Crystal; Case; Functional; Remark; Result
3-monolayer-thick WSe2 film stacked as AbA CaC AbA; stacking order: bottom → top, anions: uppercase; LDA; "not checked against measurements; the LDA lacks long-range dispersion"; binding energy per pair of adjacent layers 12.47 meV Å⁻²
R-type (parallel) bilayer InSe sliding from the AbbA BccB state to the AbbA CaaC state; with -4% biaxial strain applied, stacking notation starts at the bottom, capitals mark anions; LDA; "not checked against measurements; the LDA lacks long-range dispersion"; interlayer E_bind 9.64 meV Å⁻²
α-In2Se3 bilayer with inward-facing fourfold-coordinated sides along the AcBbA BcCaB → AcBbA CaAbC sliding path; with +1% biaxial strain applied, stacking notation starts at the bottom, capitals mark anions; rev-vdW-DF2; "not checked against measurements; a layer's own planes slip at some shifts, so it may keep its form only by symmetry; sensitive to the choice of valence shells"; "interlayer E_bind 15.72 meV Å⁻²; interlayer shear strength 319 MPa"
5-layer stack of MoS2 in AbA BcB CbC BcB CaC stacking; stacking order: bottom → top, anions: uppercase; r²SCAN+rVV10; not checked against measurements; "binding energy per pair of adjacent layers 22.24 meV Å⁻²; potential step (top vacuum minus bottom vacuum) -111.5 mV; P_2D (out of plane, positive upward) -0.987 pC/m"
a 3-layer stack of WSi2N4 in AbBcBbA BcCaCcB CaAbAaC stacking; sites lettered from the bottom, anions in capitals; r²SCAN+rVV10; not checked against measurements; "binding energy per pair of adjacent layers 27.52 meV Å⁻²; potential step (top vacuum minus bottom vacuum) 267.8 mV; P_2D (out of plane, positive upward) 2.371 pC/m"
4-layer stack of H-MoTe2 in AbA BcB CbC AcA stacking; stacking order: bottom → top, anions: uppercase; LDA; "not checked against measurements; the LDA lacks long-range dispersion"; binding energy per pair of adjacent layers 14.28 meV Å⁻²
an antiparallel bilayer of WS2 sliding from AbA BaB to AbA CbC stacking; sites lettered from the bottom, anions in capitals; rev-vdW-DF2; "not checked against measurements; sensitive to the choice of valence shells"; "interlayer binding energy for AbA BaB stacking 22.59 meV Å⁻²; energy barrier for sliding out of AbA BaB stacking 23.84 meV per unit cell; sliding barrier per unit area Eb/A from AbA BaB stacking 2.739 meV Å⁻²; lateral sliding barrier from the AbA CbC-stacked structure 4.77 meV per unit cell; maximum interlayer shear stress τ_max (from AbA BaB stacking) 605 MPa"
7-layer stack of BN in Ab Bc Ca Ab Bc Ca Ab stacking; stacking order: bottom → top, anions: uppercase; r²SCAN+rVV10; not checked against measurements; binding energy per pair of adjacent layers 21.80 meV Å⁻²
4-layer MoSe2 nanosheet with AbA–BcB–CbC–AcA interlayer registry; stacking order: bottom → top, anions: uppercase; LDA; "not checked against measurements; the LDA lacks long-range dispersion"; binding energy per pair of adjacent layers 13.13 meV Å⁻²